{"formula": "α-quartz SiO2(0001) with 9.7 geminal silanols per nm², then modified (added HF: 0.7 per nm²)", "case": "recoil ejection of F from the surface, kick along the outward normal to the F atom, which has 1 F-Si bond to the surface and lies 2.44 Å below the highest atom, 1.44 nm² cell at 0 K, one trajectory after a recoil of 10.22 eV", "xc": "r2SCAN molecular dynamics", "gain in potential energy (at 5.39 fs) [eV]": 1.17, "gain in potential energy (at 11.33 fs) [eV]": 3.06, "gain in potential energy (at 16.97 fs) [eV]": 4.33, "gain in potential energy (at 25.81 fs) [eV]": 5.40, "gain in potential energy (at 34.54 fs) [eV]": 6.24, "gain in potential energy (at 45.2 fs) [eV]": 7.08}
{"formula": "clean W(110) surface", "case": "one impact of a neutral 25 eV Ar atom, incident along the normal, aimed at a point 0.1 Å from the middle of the widest gap between the top atoms, on a line that passes 1.57 Å from W at the top and 1.73 Å from W at the top, slab at 0 K, depths below the host's highest atom, negative above it", "xc": "r2SCAN molecular dynamics", "remark": "one trajectory, not a mean", "gain in potential energy (at 1.2 fs) [eV]": -0.02, "gain in potential energy (at 7.1 fs) [eV]": 0.05, "gain in potential energy (at 13 fs) [eV]": 0.49, "gain in potential energy (at 19.1 fs) [eV]": 1.88, "gain in potential energy (at 25.4 fs) [eV]": 5.61, "gain in potential energy (at 33 fs) [eV]": 15.31}
{"formula": "Si(100)-(2×1) surface with all dimers doubly occupied by Cl (one per dimer atom)", "case": "one impact of a neutral 35 eV Ar atom, incident along the normal, aimed at a point 0.1 Å from the highest atom, which is Cl, on a line that passes 0.10 Å from Cl 1.9 Å above the top and 0.67 Å from Si at the top, slab at 0 K, depths below the host's highest atom, negative above it", "xc": "r2SCAN molecular dynamics", "remark": "one trajectory, not a mean", "gain in potential energy (at 66 fs) [eV]": 14.79, "gain in potential energy (at 105.4 fs) [eV]": 24.29, "gain in potential energy (at 147.4 fs) [eV]": 26.78, "gain in potential energy (at 189.4 fs) [eV]": 22.21, "gain in potential energy (at 228.4 fs) [eV]": 21.04, "gain in potential energy (at 270.4 fs) [eV]": 21.92}
{"formula": "clean Pt(111) surface", "case": "one impact of a neutral 6.8 eV Xe atom, incident at 30° from the normal, on a line that passes 0.97 Å from Pt at the top and 1.60 Å from Pt at the top, slab at 0 K, depths below the host's highest atom, negative above it", "xc": "r2SCAN molecular dynamics", "remark": "one trajectory, not a mean", "gain in potential energy (at 1.3 fs) [eV]": -0.07, "gain in potential energy (at 24 fs) [eV]": -0.11, "gain in potential energy (at 44.4 fs) [eV]": -0.05, "gain in potential energy (at 65.1 fs) [eV]": 0.47, "gain in potential energy (at 88.9 fs) [eV]": 3.68, "gain in potential energy (at 94 fs) [eV]": 3.62}
{"formula": "bare monoclinic HfO2(-111)", "case": "one impact of a neutral 25 eV Ne atom, incident along the normal, aimed at a point 0.1 Å from the highest Hf atom, on a line that passes 1.69 Å from O at the top and 0.10 Å from Hf 0.9 Å below the top, slab at 0 K, depths below the host's highest atom, negative above it", "xc": "r2SCAN molecular dynamics", "remark": "one trajectory, not a mean", "gain in potential energy (at 0.8 fs) [eV]": -0.01, "gain in potential energy (at 5 fs) [eV]": -0.01, "gain in potential energy (at 9.2 fs) [eV]": 0.12, "gain in potential energy (at 13.5 fs) [eV]": 1.47, "gain in potential energy (at 19.2 fs) [eV]": 21.63, "gain in potential energy (at 20 fs) [eV]": 22.28}
{"formula": "Cl-covered Si0.5Ge0.5(100)(2×1) (two Cl per dimer, one on each atom)", "case": "one impact of a neutral 25 eV Ar atom, incident along the normal, aimed at a point 0.1 Å from the middle of the widest gap between the top atoms, on a line that passes 1.85 Å from Ge 1.2 Å below the top and 0.23 Å from Ge 2.5 Å below the top, slab at 0 K, depths below the host's highest atom, negative above it", "xc": "r2SCAN molecular dynamics", "remark": "one trajectory, not a mean", "gain in potential energy (at 37.1 fs) [eV]": 1.10, "gain in potential energy (at 43.3 fs) [eV]": 3.54, "gain in potential energy (at 57.2 fs) [eV]": 17.70, "gain in potential energy (at 70.1 fs) [eV]": 9.53, "gain in potential energy (at 129.8 fs) [eV]": 14.77, "gain in potential energy (at 183.8 fs) [eV]": 14.90}